Calculated properties

1. reaction Ru(cymene)(chd)* → Ru(cyclo[CH2CHCHCHCHCH])(cymene)* + H* on Ru(0001) precovered with 0.6 cymene per nm², 1.59 nm² cell, chd: 1,3-cyclohexadiene, cymene: p-cymene: RPBE//rev-vdW-DF2 (remark: any barrier to entering the layer is left out; the top lies below the separated reactants or products) ETS relative to the gas-phase reactant 1.54 eV
2. Mo(C6H6)2* → Mo(C6H6)* + C6H6* on NH-precovered Mo(110) (4.6 NH/nm²), slab area 1.75 × 10⁻¹⁴ cm² per cell: rev-vdW-DF2 (remark: this method missed its lab check on clean surfaces' barriers; any barrier to entering the layer is left out; the saddle is mainly another motion than the bond's breaking) ETS relative to the gas-phase reactant -0.28 eV